DFT results

At the r²SCAN level, AgCuPdO2 (I4/mmm) shows an average volume per atom of 12 Å^3/atom.

According to r²SCAN+rVV10, trigonal InGeTe3 (P-31m) has a G-modulus of 15 GPa and a Young modulus of 39 GPa.